DFT results

PET-OMat-S (machine-learned potential) predicts that FeSc5Se6 (P-31m, #162) (remark: not the ground state; without LO-TO splitting) has a highest optical phonon frequency at Γ of 269 cm⁻¹.
PET-OMAD-S (machine-learned potential) gives NbTi4HfN6 (P4/mmm, #123) (remark: without LO-TO splitting) a highest optical phonon frequency at Γ of 622 cm⁻¹.
PET-MAD-S 1.6 (machine-learned potential) gives ZnRh3La2 (R-3m, #166) (remark: without LO-TO splitting) a highest optical phonon frequency at Γ of 255 cm⁻¹.
PET-OMat-S (machine-learned potential) predicts that SnTaGe2 (P3m1) (remark: without LO-TO splitting) has a highest optical phonon frequency at Γ of 274 cm⁻¹.